DFT results

A Hf atom (bonded to 4 Cl, and to 2 O of the surface) of intact adsorbed HfCl4 on pristine (-111) facet of m-HfO2 (coverage = 0.76/nm2) was studied in r2SCAN ΔSCF on r2SCAN+rVV10 geometries (remark: its lab check passed, but had no case like this; partly dissociated, with a bond stretched by over 18%; less sure for a transition metal in a compound), where its core-level Hf 4f7/2 binding-energy shift (relative to the substrate's own line) equals 0.75 eV, its initial-state part of the Hf 4f7/2 shift (relative to the substrate's own line) equals 0.73 eV and its final-state (screening) part of the Hf 4f7/2 shift (relative to the substrate's own line) equals 0.02 eV.
Within PBEsol ΔSCF on r2SCAN+rVV10 geometries, a Hf atom (bonded to 4 F, and to 2 O of the surface) of intact adsorbed HfF4 on CH3-terminated amorphous SiO2 (4.1 Si-CH3 nm⁻²) (coverage = 0.69/nm2) (remark: not checked against measurements; one small patch, and a learned potential made the glass; less sure for a transition metal in a compound) is found to have a core-level Hf 4f7/2 binding-energy shift (relative to Hf bonded to 4 F in gaseous HfF4) of -2.91 eV.